First-principles data

| formula | space group | case | method | density of states within about 0.2 eV of the Fermi level [states/eV per atom] |
|---|---|---|---|---|
| monoclinic VMoAs4(010) slab | Cm | 9.8 Å thick | BEEF-vdW | 0.506 |